Simulation summary

Zr (zirconium) (space group P6_3/mmc), vacancy-mediated migration of Sb, replacing zirconium, with a zirconium-site vacancy as its partner
functional: RPBE on r²SCAN geometries
remark: the same calculation in r2SCAN missed its lab check on differences between solutes
Q with thermal equilibrium vacancies: 2.78 eV
E_a for diffusion at constant c_v: 0.72 eV

NbSi2 (space group P6222), Co migration by the vacancy mechanism, on Nb's site, paired with a vacancy of Nb, rich limits set by the pure elements or spontaneous vacancies, ignoring other compounds
functional: r²SCAN
remark: this method missed its lab check; an upper bound; diffusion in real samples may be far faster
E_a for diffusion, equilibrium c_v, Nb-rich: 8.36 eV
E_a for diffusion, equilibrium c_v, Si-rich: 6.76 eV

OsAl (space group Pm-3m), vacancy-mediated migration of Y, substitutional on the Os site, paired with an Os vacancy, chemical potentials limited by the elemental phases or spontaneous vacancy formation, competing compounds neglected
functional: PBEsol on r²SCAN geometries
remark: the same calculation in r2SCAN missed its lab check; an upper bound; diffusion in real samples may be far faster
E_a for diffusion, equilibrium c_v, Os-rich: 4.08 eV
E_a for diffusion, equilibrium c_v, Al-rich: 3.37 eV

RuAl (space group Pm-3m), La migration by the vacancy mechanism, starting from La on Ru's site and a vacancy of Ru, whose lowest pair has La moved to Al's site, rich limits set by the pure elements or spontaneous vacancies, ignoring other compounds
functional: RPBE on r²SCAN geometries
remark: the same calculation in r2SCAN missed its lab check; an upper bound; diffusion in real samples may be far faster
E_a for diffusion, equilibrium c_v, Ru-rich: 3.37 eV
E_a for diffusion, equilibrium c_v, Al-rich: 2.10 eV

NiAl (nickel monoaluminide) (space group Pm-3m), vacancy-mediated migration of Bi, substitutional on the Al site, paired with an Al vacancy, chemical potentials limited by the elemental phases or spontaneous vacancy formation, competing compounds neglected
functional: r²SCAN
remark: this method missed its lab check; an upper bound; diffusion in real samples may be far faster
E_a for diffusion, equilibrium c_v, Ni-rich: 2.54 eV
E_a for diffusion, equilibrium c_v, Al-rich: 3.60 eV

TaSi2 (tantalum disilicide) (space group P6_222), vacancy-mediated migration of vanadium, substitutional on the Ta site, paired with a Ta vacancy, chemical potentials limited by the elemental phases or spontaneous vacancy formation, competing compounds neglected
functional: optB86b-vdW on r²SCAN geometries
remark: the same calculation in r2SCAN missed its lab check; an upper bound; diffusion in real samples may be far faster
E_a for diffusion, equilibrium c_v, Ta-rich: 8.42 eV
E_a for diffusion, equilibrium c_v, Si-rich: 7.06 eV

CoSi2 (cobalt disilicide) (space group Fm-3m), vacancy-mediated migration of Pd, initial Pd substitution on the Si sublattice with an Si vacancy, most stable pair places Pd on a Co site, chemical-potential bounds set by the pure elements or zero vacancy formation energy, no other compounds considered
functional: optB86b-vdW on r²SCAN geometries
remark: the same calculation in r2SCAN missed its lab check; a structure wasn't relaxed in its final electronic state; an upper bound; diffusion in real samples may be far faster
E_a for diffusion, equilibrium c_v, Co-rich: 2.42 eV
E_a for diffusion, equilibrium c_v, Si-rich: 3.09 eV

Ru2Al3 (space group I4/mmm), Ni migration by the vacancy mechanism, on Ru's site, paired with a vacancy of Ru, rich limits set by the pure elements or spontaneous vacancies, ignoring other compounds
functional: optB86b-vdW on r²SCAN geometries
remark: the same calculation in r2SCAN missed its lab check; an upper bound; diffusion in real samples may be far faster
E_a for diffusion, equilibrium c_v, Ru-rich: 5.31 eV
E_a for diffusion, equilibrium c_v, Al-rich: 3.64 eV

Au (gold) (space group Fm-3m), vacancy-mediated migration of Li, replacing gold, with a gold-site vacancy as its partner
functional: r²SCAN
remark: this method missed its lab check on differences between solutes
Q with thermal equilibrium vacancies: 0.98 eV
E_a for diffusion at constant c_v: 0.55 eV

W2C (tungsten hemicarbide) (space group P-31m), vacancy-mediated migration of Ta, substitutional on the W site, paired with a W vacancy, chemical potentials limited by the elemental phases or spontaneous vacancy formation, competing compounds neglected
functional: PBEsol on r²SCAN geometries
remark: the same calculation in r2SCAN missed its lab check; diffusion in real samples may be far faster
E_a for diffusion, equilibrium c_v, W-rich: 4.96 eV
E_a for diffusion, equilibrium c_v, C-rich: 4.85 eV

NbN (niobium(III) nitride) (space group P-6m2), vacancy-mediated migration of Zn, substitutional on the N site, paired with a N vacancy, chemical potentials limited by the elemental phases or spontaneous vacancy formation, competing compounds neglected
functional: optB86b-vdW on r²SCAN geometries
remark: the same calculation in r2SCAN missed its lab check; diffusion in real samples may be far faster
E_a for diffusion, equilibrium c_v, Nb-rich: 4.21 eV
E_a for diffusion, equilibrium c_v, N-rich: 6.88 eV

TiAlN2 (space group I41/amd), Ga migration by the vacancy mechanism, an ordered alloy, on N's site, paired with a vacancy of N
functional: r²SCAN
remark: this method missed its lab check; diffusion in real samples may be far faster
Q with thermal equilibrium vacancies (relative to N2): 6.99 eV

Ti2AlC (space group P6_3/mmc), vacancy-mediated migration of Hf, replacing aluminum, with an aluminum-site vacancy as its partner
functional: RPBE on r²SCAN geometries
remark: the same calculation in r2SCAN missed its lab check; an upper bound; diffusion in real samples may be far faster
Q with thermal equilibrium vacancies (relative to bulk Al): 3.70 eV

PtAl2 (platinum dialuminide) (space group Fm-3m), vacancy-mediated migration of Fe, substitutional on the Al site, paired with an Al vacancy, chemical potentials limited by the elemental phases or spontaneous vacancy formation, competing compounds neglected
functional: r²SCAN
remark: this method missed its lab check; diffusion in real samples may be far faster
E_a for diffusion, equilibrium c_v, Pt-rich: 2.03 eV
E_a for diffusion, equilibrium c_v, Al-rich: 3.48 eV

ZrC (zirconium(IV) carbide) (space group Fm-3m), vacancy-mediated migration of Sb, substitutional on the C site, paired with a C vacancy, chemical potentials limited by the elemental phases or spontaneous vacancy formation, competing compounds neglected
functional: RPBE on r²SCAN geometries
remark: the same calculation in r2SCAN missed its lab check; diffusion in real samples may be far faster
E_a for diffusion, equilibrium c_v, Zr-rich: 2.93 eV
E_a for diffusion, equilibrium c_v, C-rich: 3.81 eV

Os (osmium) (space group P6_3/mmc), vacancy-mediated migration of Sn, replacing osmium, with an osmium-site vacancy as its partner
functional: PBEsol on r²SCAN geometries
remark: the same calculation in r2SCAN missed its lab check on differences between solutes
Q with thermal equilibrium vacancies: 6.06 eV
E_a for diffusion at constant c_v: 2.58 eV

ZrN (zirconium(III) nitride) (space group Fm-3m), vacancy-mediated migration of Ca, substitutional on the Zr site, paired with a Zr vacancy, chemical potentials limited by the elemental phases or spontaneous vacancy formation, competing compounds neglected
functional: RPBE on r²SCAN geometries
remark: the same calculation in r2SCAN missed its lab check; diffusion in real samples may be far faster
E_a for diffusion, equilibrium c_v, Zr-rich: 6.09 eV
E_a for diffusion, equilibrium c_v, N-rich: 4.12 eV

Ti2CN (space group I4_1/amd), vacancy-mediated migration of Cr, ordered compound, not a random alloy, X_Ti–V_Ti pair (X = migrating atom)
functional: optB86b-vdW on r²SCAN geometries
remark: the same calculation in r2SCAN missed its lab check; diffusion in real samples may be far faster
Q with thermal equilibrium vacancies (relative to bulk Ti): 9.76 eV

Pd2Si (space group P-62m), Mg migration by the vacancy mechanism, on Pd's site, paired with a vacancy of Pd, rich limits set by the pure elements or spontaneous vacancies, ignoring other compounds
functional: r²SCAN
remark: this method missed its lab check; the whole cell distorts, so it may depend on the cell's size; diffusion in real samples may be far faster
E_a for diffusion, equilibrium c_v, Pd-rich: 2.72 eV
E_a for diffusion, equilibrium c_v, Si-rich: 1.68 eV

HfB2 (hafnium diboride) (space group P6/mmm), vacancy-mediated migration of Zr, substitutional on the Hf site, paired with a Hf vacancy, chemical potentials limited by the elemental phases or spontaneous vacancy formation, competing compounds neglected
functional: optB86b-vdW on r²SCAN geometries
remark: the same calculation in r2SCAN missed its lab check; may not be converged with the cell's size; diffusion in real samples may be far faster
E_a for diffusion, equilibrium c_v, Hf-rich: 11.28 eV
E_a for diffusion, equilibrium c_v, B-rich: 8.16 eV

RhSi (space group Pnma), Ni migration by the vacancy mechanism, on Si's site, paired with a vacancy of Si, axes b < a < c, rich limits set by the pure elements or spontaneous vacancies, ignoring other compounds
functional: r²SCAN
remark: this method missed its lab check; diffusion in real samples may be far faster
E_a for diffusion, equilibrium c_v, Rh-rich: 1.74 eV
E_a for diffusion, equilibrium c_v, Si-rich: 3.43 eV

HfN (hafnium(III) nitride) (space group Fm-3m), vacancy-mediated migration of Cd, substitutional on the Hf site, paired with a Hf vacancy, chemical potentials limited by the elemental phases or spontaneous vacancy formation, competing compounds neglected
functional: r²SCAN
remark: this method missed its lab check; diffusion in real samples may be far faster
E_a for diffusion, equilibrium c_v, Hf-rich: 5.21 eV
E_a for diffusion, equilibrium c_v, N-rich: 4.32 eV

VN (vanadium(III) nitride) (space group P-6m2), vacancy-mediated migration of Ca, substitutional on the V site, paired with a V vacancy, chemical potentials limited by the elemental phases or spontaneous vacancy formation, competing compounds neglected
functional: r²SCAN
remark: this method missed its lab check; a structure wasn't relaxed in its final electronic state; diffusion in real samples may be far faster
E_a for diffusion, equilibrium c_v, V-rich: 6.37 eV
E_a for diffusion, equilibrium c_v, N-rich: 3.66 eV

W (wolfram) (space group Pm-3n), vacancy-mediated migration of Ni, replacing tungsten, with a tungsten-site vacancy as its partner
functional: r²SCAN
remark: this method missed its lab check on differences between solutes
Q with thermal equilibrium vacancies: 6.68 eV
E_a for diffusion at constant c_v: 2.91 eV